Calculated properties

Formula, Space group, System, Method, Remark, Result
a shorted capacitor of polar (Pca21) Hf0.5Zr0.5O2 (001) between Ti-ended TiN(111) electrodes, -, "8 cation planes thick, ordered alloy, rock-salt TiN strained to fit the film, abrupt single-domain model, polarization counted from cubic fluorite, polarized from bottom to top, with one added H atom in the bottom electrode, one per 79 Å², neutral cell, planes counted from the interface that the polarization points away from", r2SCAN+rVV10, not checked against measurements; the film became distorted at an interface, defect-induced band-edge shift in cation plane 1 (referenced to EF) 0.00 eV; defect-induced band-edge shift in cation plane 2 (referenced to EF) -0.02 eV; defect-induced band-edge shift in cation plane 3 (referenced to EF) -0.02 eV; defect-induced band-edge shift in cation plane 4 (referenced to EF) -0.02 eV; defect-induced band-edge shift in cation plane 5 (referenced to EF) -0.02 eV; defect-induced band-edge shift in cation plane 6 (referenced to EF) -0.02 eV
hydroxylated rutile SnO2(110) with terminal OH at 4.7 nm⁻² and bridging OH at 4.7 nm⁻², -, "reaction O-H* + SnCl2 → O-SnCl* + HCl (first ligand exchange), 1.29 nm² cell", transition-state theory on RPBE//r2SCAN+rVV10, r2SCAN+rVV10 missed its lab check on barriers; a lower path may exist; other bonds change too; sensitive to the slab's thickness, log10 of the rate coefficient in s⁻¹ for crossing the barrier out of the adsorbed state at 100 °C 1.2; log10 of the rate coefficient in s⁻¹ for crossing the barrier out of the adsorbed state at 200 °C 3.7; log10 of the rate coefficient in s⁻¹ for crossing the barrier out of the adsorbed state at 300 °C 5.3; log10 of the rate coefficient in s⁻¹ for crossing the barrier out of the adsorbed state at 400 °C 6.4
W at the Σ3 (111)[1-10] symmetric tilt grain boundary (coherent twin) in fcc Rh, -, "substituting for Rh, 5.33 solute atoms per nm²", r2SCAN + Landauer transport, this method missed its lab check on pure metals' clean boundaries; may not be converged, RA_doped − RA_clean 0.258 fΩ m²; resistance-area product 0.331 fΩ m²; average probability of electron reflection 42.3 %; Landauer conductance per unit area 1.277 ×10¹⁵ S/m²
H interstitial near the interface of SiO2 and Si0.5Ge0.5(001) strained to Si, -, "1.1 Å into the amorphous SiO2 from interface 2, bonded to 1 O at charge +1, bonded to 1 Si at charge -1", HSE06, one site in one model; its rebonding leaves an atom further out short of a bond; this method missed its lab check, (0/-1) charge transition level above the VBM of amorphous SiO2 4.92 eV; trap level (0/-1) below EC of a-SiO2 2.56 eV
β-Si3N4(0001) functionalized with NH2 at 6.0/nm² and NH at 6.0/nm², -, "band of the bend of NH bonded to two Si (mixed with the antisymmetric Si-N stretch of NH bonded to two Si; the higher in wavenumber of 2 such; 2 modes per cell) at the reacting site after the step Mo(CO)6 → Mo(CO)5* + CO, 1.5 nm² cell", r2SCAN+rVV10, such values missed their lab check in r2SCAN+rVV10; the product may have lower forms, intensity-weighted ⟨ν̃_harm⟩ 1174 cm^-1; harmonic frequency with H replaced by D 1029 cm^-1
4H-SiC, P63mc, "C on Si's site next to F on C's site, on the hexagonal site of Si and the quasi-cubic site of C, and after taking an electron on the hexagonal site of C and the hexagonal site of Si, net spin 1 μB at charge -2 and 0 μB at charge -3, in a metastable form at charge -3", HISS, one charge is never the lowest (negative U), "mass-weighted displacement ΔQ between charge states -2 and -3 1.56 amu^½ Å; largest atom displacement on changing charge state, -2/-3 0.28 Å"
the reaction Si2H6* + F* → SiH3SiH2* + HF* on Mo/Si-terminated tetragonal MoSi2(110), -, -, rev-vdW-DF2, -, d(Si–H) at the transition state for the bond being cleaved 1.80 Å; H-F bond length in the transition state (forming bond) 1.23 Å; magnitude of the TS imaginary frequency with the slab atoms held fixed 944 cm^-1; net Bader charge of the adsorbate at the transition state -0.87 e; change in forward activation energy on including zero-point energy -0.13 eV
WBr5* + H* ⟶ WBr4* + HBr* over the Si-terminated tetragonal-phase WSi2(112) slab precovered with 7.2 H atoms per nm², -, 1.24 nm² cell, r2SCAN+rVV10//rev-vdW-DF2, "the same calculation in rev-vdW-DF2 missed its lab check on clean surfaces' barriers; the layer rearranges into a higher form than its reference, and a lower one may exist; the barrier may be too high, as the path starts above the reactants' lowest state", "ETS − EIS, with the reactants adsorbed separately as the initial state 2.20 eV"
elementary step Al(C2H5)3Cl* + RuCl(CO)3* → Al(C2H5)2Cl* + Ru(C2H5)Cl(CO)3* on Al/Ru-terminated RuAl(110), -, -, harmonic transition-state theory on optB88-vdW//rev-vdW-DF2, "the same calculation in rev-vdW-DF2 missed its lab check on barriers; a ligand is bound by another atom than usual; a lower path, on which other bonds change too, may exist; the barrier may be far too high, as the path may not begin at the reactant's lowest pose; only an estimate, as no saddle converged", "log10 of the site-normalized backward rate constant in s⁻¹ at unit coverages, 300 °C -13.1"
individual Si atom on an uncovered InP(110) substrate, -, -, PBEsol, "the same calculation in r2SCAN+rVV10 missed its lab check on barriers; the adatom is metastable, as it's lower once it enters or rearranges the surface", adatom migration barrier for hopping in the most favourable direction 0.698 eV; hopping diffusion barrier E_hop along the next-easiest direction after the easiest 0.811 eV
reactant complex (RC) of the oxidative addition CoH(PF3)3(g) + NH3(g) → CoH2(NH2)(PF3)3(g), -, singlet, ωB97X-D3(BJ), -, entropy relative to the separated reactants at 298 K and 1 bar -157.4 J/(mol K); Hirshfeld charge of the first reactant fragment -0.29 e
corundum (aluminum oxide), -, "Y_Al–Cl_O pair, charge +1", r²SCAN, -, Bader atomic charge at a single O site (distance to defect centre: 4.0 Å) -1.67 e; Bader atomic charge at a single O site (distance to defect centre: 4.9 Å) -1.67 e; Bader atomic charge at a single O site (distance to defect centre: 5.4 Å) -1.68 e
a-HfO2 (6.7 OH/nm²), -, "C atom (bonded to 2 H, N and C; one of 2 alike) of intact adsorbed SiH3(NEt2), coverage 0.84 per nm²", r2SCAN ΔSCF on r2SCAN+rVV10 geometries, "not checked against measurements; one small patch, and a learned potential made the glass", "core-level C 1s binding-energy shift (relative to C bonded to 2 H, N and C in gaseous SiH3(NEt2)) -1.00 eV; initial-state part of the C 1s shift (relative to C bonded to 2 H, N and C in gaseous SiH3(NEt2)) 0.23 eV; final-state (screening) part of the C 1s shift (relative to C bonded to 2 H, N and C in gaseous SiH3(NEt2)) -1.23 eV"
"bare cubic TaN(100), distorted", -, "surface N atom (bonded to 5 Ta, and to W of the adsorbate; 0.6 Å below the adsorbate-free surface's top heavy atom) beside intact adsorbed WCl5, coverage 0.65 per nm²", r2SCAN+rVV10, "the thin slab distorts; the surface is metastable, as it has a lower form", N-Ta bond length (min) 2.23 Å; d_max(N–Ta) 2.28 Å; nitrogen–tungsten bond distance to the adsorbate 2.18 Å
glassy HfF4, -, "ligand transfer F* + B(CH3)3 → CH3* + BF(CH3)2, which hands CH3 to a top Hf atom (originally bonded to 6 F), 1.39 nm² cell", RPBE//r2SCAN+rVV10, r2SCAN+rVV10 missed its lab check on barriers; a lower path may exist; one site of one small amorphous model, "activation barrier relative to the adsorbed state 1.15 eV; ΔETS (relative to the separated reactants) 1.28 eV; reverse barrier height referenced to the adsorbed products 0.07 eV; Ea,overall (largest rise from any state to a later one, incl. desorption) 1.28 eV"
gaseous Zr(GeH3)(NMe2)3⁻, -, "doublet, anion of: tris(dimethylamido)(germyl)zirconium", ωB97X-D3(BJ), -, distance between the zirconium and germanium atoms 2.770 Å; smallest zirconium–nitrogen internuclear separation (central atom to ligand) 2.089 Å; longest centre–ligand distance r_max(Zr–N) 2.107 Å; smallest ∠(Ge–Zr–N) 99 °; maximum bond angle θ(Ge-Zr-N) 114 °; minimum bond angle θ(N–Zr–N) 106 °
c-indium(III) oxide, -, "O_i–Ti_In pair, charge +2, spin 1/2, on the In site with 6 O at a mean 2.19 Å, about C1 symmetry, nucleus: Ti with 7 O at 1.91 to 2.13 Å, part of the defect, 2.13 Å from the atom with the most spin", r2SCAN on HSE06 geometries, transition-metal guests' couplings missed their lab check; in a test radical the isotropic part was over 25% off the all-electron value, ⁴⁷Ti isotropic hyperfine coupling constant 2.17 MHz; A_dip(⁴⁷Ti) (A∥ = A_iso + 2A_dip) 0.26 MHz
gaseous Ru(CO)4(py)⁺, -, "doublet, cation of: tetracarbonyl(pyridine)ruthenium", ωB97X-D3(BJ), -, "Hirshfeld charge q(Ru) 0.31 e; minimum Hirshfeld charge on a single CO ligand 0.07 e; most positive Hirshfeld charge on a single CO ligand 0.10 e; Hirshfeld charge on the pyridine ligand 0.36 e; Hirshfeld atomic spin population of ruthenium 0.65; min. Hirshfeld spin pop., single carbonyl ligand 0.06"
zirconium carbide, Fm-3m, "vacancy-mediated Ni diffusion, on Zr's site, paired with a vacancy of Zr, rich limits set by the pure elements or spontaneous vacancies, ignoring other compounds", PBEsol on r2SCAN geometries, the same calculation in r2SCAN missed its lab check; a lower path may be missing; diffusion in real samples may be far faster, "activation energy of diffusion with equilibrium vacancies, Zr-rich 9.24 eV; activation energy of diffusion with equilibrium vacancies, C-rich 8.27 eV"
clean Cu(111) surface after addition of 6.1 F/nm², -, "recoil ejection of F from the surface, kick along the outward normal to the F atom, which has 3 F-Cu bonds to the surface and is outermost, 0.66 nm² cell at 0 K, one trajectory after a recoil of 4.32 eV", r2SCAN molecular dynamics, -, upward displacement of the F atom at 8.32 fs 0.53 Å; upward displacement of the F atom at 18.15 fs 1.06 Å; upward displacement of the F atom at 28.29 fs 1.50 Å; upward displacement of the F atom at 43.67 fs 2.03 Å; upward displacement of the F atom at 62.07 fs 2.57 Å
reaction IrCp(CO)2* → Ir(CO)2* + (Cp)* on Ir(211) precovered with 5.5 H per nm², -, 1.82 nm² cell, r2SCAN+rVV10//rev-vdW-DF2, "the same calculation in rev-vdW-DF2 missed its lab check on clean surfaces' barriers; an adsorbate's ring lies on the surface, and has nearly left its metal; the saddle is mainly another motion than the bond's breaking", activation barrier relative to the adsorbed reactant 0.16 eV
"cerium-doped HfO2 in the polar Pca2_1 phase, Ce on 6.25% of cation sites", -, "(001) film at +1% biaxial strain, one quasi-random Hf30Ce2O64 cell, uniform polarization reversal through the tetragonal structure", r2SCAN+rVV10, the tetragonal structure is distorted, average anion displacement relative to the cations 0.542 Å; effective charge per anion over the polarisation reversal path -1.90 e
dissociation of adsorbed CH3CH2I to adsorbed CH2CH2I and H on Mo(110) with 2.3 preadsorbed acetylacetonate ligands per nm², -, "1.75 nm² cell, acac: acetylacetonate", harmonic transition-state theory on rev-vdW-DF2, "this method missed its lab check on clean surfaces' barriers; the layer has a lower arrangement that the search missed; the path may rise further; only an estimate, as no saddle converged; may be too fast, as any rise to the separated fragments isn't counted; a reactant or product has no intact minimum; further bonds break past the saddle", base-10 logarithm of the forward reaction rate constant in s⁻¹ at 200 °C 9.3; base-10 logarithm of the forward reaction rate constant in s⁻¹ at 300 °C 9.7; base-10 logarithm of the forward reaction rate constant in s⁻¹ at 400 °C 9.9
gas-phase reaction between Si(CH3)4 and atomic F yielding Si(CH2)(CH3)3 and HF by abstraction, -, -, r2SCAN-D4//ωB97X-D3(BJ), -, reaction enthalpy ΔHr (298 K) -149.5 kJ/mol